formula  space group  method  calculated Eg^SOC [eV]
Ag₅Au₄Al  P1̄  DFT (r2SCAN)  0.00
Ti₅Sb  P6̄2m  DFT (r2SCAN)  0.00
La₂AuGe  P2₁/m  DFT (r2SCAN)  0.00
ThRh₂  P6₃/mmc  DFT (r2SCAN)  0.00
AuZr6N4  Cmcm  hybrid DFT (HSE06)  0.00
PbPt2O4  P-1  hybrid DFT (HSE06)  0.00
Zr₂NiSn  P2₁/m  DFT (r2SCAN)  0.00
La2Pt4ZnAs3  P-4m2  DFT (r2SCAN)  0.00